formula & case & method & WBI(Hf–N_leaving) \\
\hline
the second transition state in the aqueous cleavage of the Hf-N bond of Hf(OH)3-NH2 (a cluster model of the oxidised surface of a nitride of Hf) by HF & 3 further explicit waters, etchant at 1 mol/L, a path on which the metal first binds the new group; at this point: Hf-N breaks & ωB97M-V/SMD//B3LYP-D4 & 0.13 \\